Calculated properties

Calculations on an O atom (bonded to 2 Ga and 1 Zn; 3.11 Å from the defect) at interstitial H (charge -1; as a hydroxyl; nearest metals Ga at 2.4 Å, Zn at 2.5 Å, Ga at 2.5 Å, Zn at 2.7 Å and Zn at 2.8 Å) in amorphous phase of InGaZnO₄ (3 K/ps quench) with HSE06 on r²SCAN geometries (remark: such values missed their lab check; a learned potential made the glass; it may ionize in a larger cell; metals trap two of the electrons, and in HSE06 such forms are almost never as stable as charge +1; includes a lasting rearrangement of the glass) yield a ¹⁷O quadrupole coupling constant (C_Q) of 5.04 MHz.